* CdSiN2 [I-42d, #122], (1 1 0) face, 13.5-Å-thick slab: HSE mean nearest-neighbor separation 1.842 Å, film thickness measured between the outermost atomic centers 12.54 Å, minimum nearest-neighbour distance 1.640 Å